Computed values

r2SCAN with spin-orbit coupling, by independent particles and with the shift to HSE06's gap, at long wavelengths predicts that AlSbTeZn in R3m, No. 160 (gap: HSE06, wavelength: 589, thickness: 500) has a long-wave refractive index by independent particles with spin-orbit coupling of 2.93 and a long-wave birefringence by independent particles with spin-orbit coupling of 0.029. r2SCAN with spin-orbit coupling, by independent particles and with the shift to HSE06's gap, at long wavelengths predicts that BaTe3 in P-421m (gap: HSE06, wavelength: 589, thickness: 500) has a long-wave refractive index by independent particles with spin-orbit coupling of 3.24 and a long-wave birefringence by independent particles with spin-orbit coupling of 0.066. r2SCAN with spin-orbit coupling, by independent particles and with the shift to HSE06's gap, at long wavelengths gives La2O7Pb4 in P-1, No. 2 (gap: HSE06, wavelength: 589, thickness: 500) a long-wave refractive index by independent particles with spin-orbit coupling of 2.21 and a long-wave birefringence by independent particles with spin-orbit coupling of 0.075.